DFT results

Task: estimate the r²SCAN+rVV10 result for the reaction CH3* + H* → CH4(g) (recombinative desorption) at two neighbouring atoms of a step's edge (C-CH3 and C-H) on otherwise H-covered 4H-SiC(0001) with bilayer steps (2.62 nm² cell) (remark: this method missed its lab check on barriers; a higher saddle may lie on the way; a spin crossing wasn't calculated; the saddle covers only part of the step).
Answer: activation barrier 3.47 eV